Simulation summary

We ran PBE on a (001)-oriented surface of γ-tellurium dioxide in P2_12_12_1 (13.2 Å film) and found that its calculated band gap Eg is 3.01 eV. When bulk TeO2 (α, P41212) is measured, the optical gap is 3.75 eV.
We ran PBEsol on In3GaP4 in P-43m and found that its density ρ is 4.658 g/cm^3, its mean NN distance is 2.443 Å, its lattice parameter a is 5.767 Å, its average nearest-neighbor distance around In (CN = 4) is 2.536 Å and its average nearest-neighbor distance around Ga (CN = 4) is 2.387 Å.